Simulation summary

[HSE] In4Al2P3SbAs2 (space group R3, no. 146) (remark: doubtful: it includes the strain energy of another functional's geometry): energy relative to the composition-weighted average of In4Al2P3As3 and In4Al2P3Sb3 in their R3 forms = 6.951 meV per atom